Calculated properties

r²SCAN+rVV10 predicts that a single Co adatom on Cu(111) with a quarter monolayer of Cl (remark: the added element's arrangement is assumed) has a distance to the nearest Cl atom (at its lowest site) of 2.16 Å, a height above the clean surface's outermost atom (at its lowest site) of 0.14 Å, a Bader charge (at its lowest site) of 0.72 e and a magnitude of its Hirshfeld spin moment (at its lowest site) of 2.03 μB.
r²SCAN+rVV10 gives one Sb atom adsorbed on Si(111) with each topmost Si atom capped by a single Cl a distance to the nearest Cl atom (at the easiest hop's saddle) of 3.79 Å, a height above the clean surface's outermost atom (at the easiest hop's saddle) of 3.26 Å, a Bader charge (at the easiest hop's saddle) of 0.04 e and a magnitude of its Hirshfeld spin moment (at the easiest hop's saddle) of 2.88 μB.